Simulation summary

Ti2TaC (space group P63/mmc), at 5 GPa; HSE06; calculated energy band gap 0.00 eV